HSE06+D3(BJ) predicts that Bi8Se5STe6 [Pm] (remark: doubtful: it includes the strain energy of another functional's geometry) has a mixing enthalpy with respect to R3m Bi4Se3Te3 and R3m Bi4S3Te3 of 0.224 meV per atom.